Calculated properties

formula  space group  method  R(450 nm) [%]  R(550 nm) [%]  R(633 nm) [%]  R(650 nm) [%]
CeMgTl  P-62m  DFT (r2SCAN)  55  60  60  60
La2Pd4Sn3  Cmce  DFT (r2SCAN)  45  50  53  55
TiNbRu  Cmcm  DFT (r2SCAN)  61  62  61  60
CaLaGa  P63/mmc  DFT (r2SCAN)  56  57  55  54
LaPd2Ga2  P4/nmm  DFT (r2SCAN)  44  58  66  66
ordered Sc2Mg0.5Zn0.5Pd  R-3m  DFT (r2SCAN)  39  33  41  45
CaLaRhPt  Amm2  DFT (r2SCAN)  54  53  54  55
Mg2CuIn8  P4/mmm  DFT (r2SCAN)  88  88  87  87
PtZn2  Pnma  DFT (r2SCAN)  52  68  74  75
Y6TeSe5  C2/m  r2SCAN+rVV10  19  50  67  69
Cu2AgAu2Al2  C2/m  DFT (r2SCAN)  59  63  70  71
LuPd5As  P4/mmm  DFT (r2SCAN)  50  63  62  62
Ca2Rh5SnSi2  P4/mbm  DFT (r2SCAN)  44  52  56  56
Pd5InAs  P4/mmm  DFT (r2SCAN)  58  66  65  64
Ta5Ge  Cmmm  DFT (r2SCAN)  50  56  59  59
CaCu9Zn2  I41/amd  DFT (r2SCAN)  60  69  84  85
CaPtGaAl2  I4mm  DFT (r2SCAN)  55  63  66  65
YCu6O8  Fm-3m  DFT (r2SCAN)  19  18  24  25
Lu5Si3B  P63/mcm  DFT (r2SCAN)  48  48  48  48
Y2Ni3PtGa2  P3m1  DFT (r2SCAN)  50  49  59  60
SrSi6  Cmcm  DFT (r2SCAN)  53  45  43  43
Ca2Pt4Ge3Si  P-4m2  DFT (r2SCAN)  44  60  67  67
Mn2RuGe  F-43m  DFT (r2SCAN)  50  50  54  53
Y6HfS8  Fm-3m  DFT (r2SCAN)  11  40  62  67